Simulation summary

- tetragonal PtPdSi (I-4m2, #119): PBE compression modulus 182 GPa
- Sn2Si3C2Ge3 (Cm), neutral Sn vacancy (4-fold site), 30-atom cell: LDA maximum host-atom displacement 0.606 angstrom